[r²SCAN+rVV10] LuTiO3I in C2/m: min. optical phonon freq. (Γ point) = 52 cm^-1, highest zone-centre vibrational frequency including the LO shift = 828 cm^-1, lowest principal value of static εr = 6.91
[r²SCAN+rVV10] KLiBeF4 in R3: min. optical phonon freq. (Γ point) = 43 cm^-1, highest zone-centre vibrational frequency including the LO shift = 919 cm^-1
[r²SCAN+rVV10] BaBiS2F in P21/m: min. optical phonon freq. (Γ point) = 29 cm^-1, highest zone-centre vibrational frequency including the LO shift = 372 cm^-1, average frequency ω_avg of the polar lattice vibrations = 97 cm^-1
[r²SCAN+rVV10] LaBr4O2(ClO2) in Pc: min. optical phonon freq. (Γ point) = 40 cm^-1, highest zone-centre vibrational frequency including the LO shift = 800 cm^-1
[r²SCAN+rVV10] zircon-type HfSiO4: min. optical phonon freq. (Γ point) = 137 cm^-1, highest zone-centre vibrational frequency including the LO shift = 1116 cm^-1
[PBEsol] LiSrCo4P4 in P4/mmm: min. optical phonon freq. (Γ point) = 76 cm^-1, maximum phonon frequency ω_max at the Gamma point (no NAC) = 485 cm^-1, root mean square phonon frequency ω_rms = 284 cm^-1
[r²SCAN+rVV10] Ca(ClO2)2 in C2/m: min. optical phonon freq. (Γ point) = -97 cm^-1, highest zone-centre vibrational frequency including the LO shift = 922 cm^-1
[r²SCAN+rVV10] BiOI in I4/mmm: min. optical phonon freq. (Γ point) = 46 cm^-1, highest zone-centre vibrational frequency including the LO shift = 499 cm^-1, average frequency ω_avg of the polar lattice vibrations = 51 cm^-1
[r²SCAN+rVV10] Na2ZnBr4 in I-42m: min. optical phonon freq. (Γ point) = 25 cm^-1, highest zone-centre vibrational frequency including the LO shift = 245 cm^-1, average frequency ω_avg of the polar lattice vibrations = 47 cm^-1
[r²SCAN+rVV10] CsSb4O6I in P6/mmm: min. optical phonon freq. (Γ point) = 33 cm^-1, highest zone-centre vibrational frequency including the LO shift = 731 cm^-1, lowest principal value of static εr = 6.59
[r²SCAN+rVV10] Pb2P2S6 in P21/c: min. optical phonon freq. (Γ point) = 34 cm^-1, highest zone-centre vibrational frequency including the LO shift = 598 cm^-1, lowest principal value of static εr = 25.08
[r²SCAN+rVV10] KSbP2S6 in P212121: min. optical phonon freq. (Γ point) = 17 cm^-1, highest zone-centre vibrational frequency including the LO shift = 670 cm^-1, average frequency ω_avg of the polar lattice vibrations = 58 cm^-1